DFT results

- Ba-La-Pt-Zn compound BaLaPt2Zn2 [P-3m1]: MACE-MPA-0 (machine-learned potential) lowest optical phonon frequency at Γ (imaginary shown as negative) 54.17 1/cm
- cristobalite-type PNO [I2_12_12_1], -1.6% uniaxial strain along [100]: r2SCAN+D4 lowest optical phonon frequency at Γ (imaginary shown as negative) 240.2 1/cm, mean clamped-ion dielectric constant 3.093, long-wavelength refractive index n∞ averaged over polarisation directions 1.759
- PbTl2GeBr6 [R3]: SevenNet-l3i5 (machine-learned potential) lowest optical phonon frequency at Γ (imaginary shown as negative) 21.64 1/cm
- CuO [P42/mmc], -2.4% uniaxial strain along [100], other dimensions held: WC lowest optical phonon frequency at Γ (imaginary shown as negative) 165.2 1/cm
- Ti-Sn compound Ti2Sn [P6_3/mmc]: LDA lowest optical phonon frequency at Γ (imaginary shown as negative) 75.19 1/cm
- silicon carbide (SiC) [I2_12_12_1], at 5 GPa: PBEsol lowest optical phonon frequency at Γ (imaginary shown as negative) 218.8 1/cm
- gold rhodium fluoride AuRhF4 [Cmmm]: r2SCAN+D3(BJ) lowest optical phonon frequency at Γ (imaginary shown as negative) -106.4 1/cm
- chromium tetraboride (CrB4) [Immm], -1.6% biaxial strain in the (001) plane: r2SCAN lowest optical phonon frequency at Γ (imaginary shown as negative) 423.8 1/cm
- CaLa2Zn [P4/mmm]: PBEsol lowest optical phonon frequency at Γ (imaginary shown as negative) 74.90 1/cm
- Zr-Ag-Cu compound Zr2AgCu [P4mm]: r2SCAN lowest optical phonon frequency at Γ (imaginary shown as negative) 120.9 1/cm
- CuGe4SSe4 [R3m]: PET-OMat-S (machine-learned potential) lowest optical phonon frequency at Γ (imaginary shown as negative) 22.35 1/cm
- magnesium cadmium zinc oxide Mg2CdZnO4 [Cm], -0.5% biaxial strain in the (001) plane: PBEsol lowest optical phonon frequency at Γ (imaginary shown as negative) 70.03 1/cm, mean clamped-ion dielectric constant 4.139, long-wavelength refractive index n∞ averaged over polarisation directions 2.034
- Mg2Hg2Se3Te [P-4m2]: PET-MAD-S 1.6 (machine-learned potential) lowest optical phonon frequency at Γ (imaginary shown as negative) 19.07 1/cm
- AgCuB2S4 [I-4]: r2SCAN lowest optical phonon frequency at Γ (imaginary shown as negative) 65.24 1/cm
- In4NP2As [R3m]: PBEsol lowest optical phonon frequency at Γ (imaginary shown as negative) 35.13 1/cm
- strontium lanthanum silicide SrLaSi2 [Pmc2_1]: PBEsol lowest optical phonon frequency at Γ (imaginary shown as negative) 84.45 1/cm, electron-phonon coupling strength λ 0.464, mean free path of electrons at 300 K 2.421 nm